Q: What does r2SCAN give for TiV2C3 (#164)?
A: The shear modulus G is 218 GPa and the E is 527 GPa.

Q: What does r²SCAN+U+rVV10 give for LuCuO3 (#62)?
A: The shear modulus G is 91 GPa and the E is 237 GPa.

Q: What does r²SCAN+rVV10 give for Cu3Sn2Si3P6 (I-43m)?
A: The shear modulus G is 52 GPa and the E is 130 GPa.

Task: estimate the r2SCAN result for Tl4O3 (#11).
Answer: shear modulus G 11 GPa and E 27 GPa